Simulation summary

Within r²SCAN, Mg6VO8 [Fm-3m] is found to have a bulk modulus of 150 GPa.
Pd4Cu3Al2 [I4/mmm] was studied in r²SCAN, where its highest vibration at Γ, without the longitudinal shift equals 300 cm⁻¹, its lowest optical vibration equals 74 cm⁻¹ and its root-mean-square frequency of the vibrations equals 183.3 cm⁻¹.